1. LaBN2 (P-1, no. 2): DFT-PBEsol distance from lanthanum to the furthest atom in its first coordination sphere 3.024 Å
2. W2MoN3 (Imm2), Imm2 order with 42% unlike pairs: optB86b-vdW (remark: doubtful: it includes the strain energy of another functional's geometry) configurational energy relative to the ordered Imm2 structure containing 50% unlike pairs 0.963 meV per atom
3. ordered Sc0.75Al0.25N (C2/m, no. 12), under +6.75% shear between [100] and [010]: MACE-MPA-0 (machine-learned potential) strain-induced change in total energy 19.24 meV per atom, tangential stress 8.534 GPa
4. ordered In1.5Al0.5O3 (R3, no. 146), (0001)-plane biaxial strain: +0.8%: DFT-PBE (remark: doubtful) hole conductivity effective mass (directional harmonic mean) 2.995 m₀
5. cubic CaTiO3 (Pm-3m), at 1.5 GPa: DFT-PBE computed Eg (direct) 2.382 eV [experiment: CaTiO3 (orthorhombic perovskite, Pnma) at ambient pressure: smallest direct gap = 3.5 eV (Gamma-Gamma, approximate)]
6. Sn2CuAg5 (Pm, no. 6), +2% [010] uniaxial strain, lateral dimensions fixed: PET-OMat-S (machine-learned potential) strain-induced change in total energy 2.244 meV per atom, uniaxial stress σ (positive in tension) 1.872 GPa
7. ScTaPd6 (P4/mmm): PET-OMat-S (machine-learned potential) isotropic shear modulus μ (Hill approximation) 83.44 GPa, Hill-averaged Young's modulus 214.1 GPa, second-order elastic constant C11 250.4 GPa, second-order elastic constant C12 123.0 GPa, second-order elastic constant C13 122.8 GPa, second-order elastic constant C33 239.7 GPa
8. Al8C3Si3 (Cm), +3% biaxial strain in the (001) plane, other dimensions held: MACE-MPA-0 (machine-learned potential) strain-induced change in total energy 16.42 meV per atom, mean in-plane stress σ∥ (positive = tensile) 5.284 GPa
9. LaVO3 (Imma): DFT-PBEsol total magnetic moment per atom 0.4 μB per atom
10. AgMo (Cmmm, no. 65): SCAN mean atomic volume 16 Å^3/atom
11. SnZrSrPbO6 (F-43m, no. 216): DFT-PBEsol mean atomic volume 14 Å^3/atom
12. Hg2SrAs2 (P-3m1, no. 164): PET-OMAD-S (machine-learned potential) isotropic shear modulus μ (Hill approximation) 18.26 GPa, Hill-averaged Young's modulus 48.76 GPa, second-order elastic constant C11 94.96 GPa, second-order elastic constant C12 35.81 GPa, second-order elastic constant C13 31.34 GPa, second-order elastic constant C33 65.52 GPa
13. ordered ZnS0.5Te0.5 (P3m1, no. 156): DFT-PBEsol wavenumber of the lowest-lying optical phonon at the Brillouin zone centre (negative if imaginary) 47.47 1/cm
14. SnZrS4, 2D sheet, uniaxial strain εyy = +0.75%, y in-plane and ⊥ shortest lattice vector: PET-MAD-S 1.6+D3(BJ) (machine-learned potential) wavenumber of the lowest-lying optical phonon at the Brillouin zone centre (negative if imaginary) 55.79 1/cm
15. ordered GeS0.25Se0.75 (Pm, no. 6): WC conduction-band effective mass 0.23 m₀
16. ordered MoS0.5Te1.5 (P3m1, no. 156), (0001) plane strained biaxially by +2%, remaining dimensions unchanged: rev-vdW-DF2 (remark: doubtful) strain-induced change in total energy 9.453 meV per atom